* amorphous SiO2 surface at a coverage of 4.1 OH per nm², surface Si atom (bonded to 3 O, and to Si of the adsorbate; 3.3 Å below the adsorbate-free surface's top heavy atom) beside reacted SiCl2 (inserted into a surface Si-O bond), surface concentration Γ = 0.69 nm⁻²: PBEsol ΔSCF on r²SCAN+rVV10 geometries (remark: its lab check passed, but had no case like this; one small patch, and a learned potential made the glass; the surface is metastable, as it has a lower form; other products may be lower) BE(Si 2p3/2) relative to E_vac of the surface prior to adsorption (single-line experimental calibration) 108.06 eV, E_B(Si 2p3/2) − E_B(substrate Si 2p3/2) -0.52 eV
* the reaction CHC* → C2* + H* on Al-terminated θ-CuAl2(001): r²SCAN+rVV10//rev-vdW-DF2 (remark: the same calculation in rev-vdW-DF2 missed its lab check; the surface itself rearranges) E_a from the adsorbed reactant 0.84 eV